[r²SCAN shifted to the HSE06 gap] monoclinic Ca2TeO5 in C2/c, monoclinic: refractive index at 589 nm for light polarized nearly perpendicular to the ab plane = 1.84, refractive index nb at 589 nm = 1.85, refractive index at 589 nm for light polarized at 6° to a = 1.87
[r²SCAN shifted to the HSE06 gap] monoclinic BeSiAsP in Cc, monoclinic: refractive index n for 589 nm light polarised nearly normal to the b–c plane = 3.21, refractive index nb at 589 nm = 3.24, RI at 589 nm (8° from the c axis) = 3.26
[r²SCAN+rVV10 shifted to the HSE06 gap] monoclinic FePS3 in C2/m, monoclinic: refractive index along c* at a wavelength of 589 nm = 2.26, refractive index nb at 589 nm = 2.75, refractive index for 589 nm light polarised parallel to the a-axis = 3.10
[r²SCAN shifted to the HSE06 gap] Cu(HSeO3)2 in P21/c: refractive index nc at 589 nm = 1.72, refractive index nb at 589 nm = 1.81, refractive index along a* (λ = 589 nm) = 1.87
[r²SCAN+rVV10 shifted to the HSE06 gap] C12H11Br2CuN3 in P21: refractive index nb at 589 nm = 1.69, refractive index at 589 nm for light polarized at 5° to a = 1.92, refractive index at 589 nm for light polarized nearly perpendicular to the ab plane = 2.11
[r²SCAN+U shifted to the HSE06 gap] rhombohedral CsFeSe2O7 in R32, rhombohedral: refractive index for 589 nm light polarised normal to the c axis = 1.88, refractive index nc at 589 nm = 1.75
[r²SCAN+U shifted to the HSE06 gap] CrO(OH) in Pmn21: refractive index for 589 nm light polarised parallel to the a-axis = 2.12, refractive index nb at 589 nm = 2.13, refractive index nc at 589 nm = 2.13 [expt.: CrO(OH) (phase not stated): refractive index = 2.155 (at 589 nm, in the basal plane), refractive index = 1.975 (at 589 nm, along c)]
[r²SCAN+U shifted to the HSE06 gap] Ni2PdF6 in P-31m: refractive index for 589 nm light polarised normal to the c axis = 1.68, refractive index nc at 589 nm = 1.67
[r²SCAN+rVV10 shifted to the HSE06 gap] BrF3 in Cmc21: refractive index for 589 nm light polarised parallel to the a-axis = 1.42, refractive index nb at 589 nm = 1.92, refractive index nc at 589 nm = 1.97
[r²SCAN shifted to the HSE06 gap with spin–orbit coupling] orthorhombic TlKSeO4 in Cmcm, orthorhombic: refractive index for 589 nm light polarised parallel to the a-axis = 1.81, refractive index nb at 589 nm = 1.86, refractive index nc at 589 nm = 1.83
[r²SCAN+rVV10 shifted to the HSE06 gap] triclinic C8H9N5O2S in P-1, triclinic: refractive index for 589 nm light polarised at an angle of 31° to the b-axis = 1.64, RI at 589 nm (36° from the c axis) = 1.80, refractive index at 589 nm for light polarized at 26° to a = 2.01
[r²SCAN+U shifted to the HSE06 gap] rhombohedral VCr2CeO6 in R3, rhombohedral: refractive index for 589 nm light polarised normal to the c axis = 2.39, refractive index nc at 589 nm = 2.30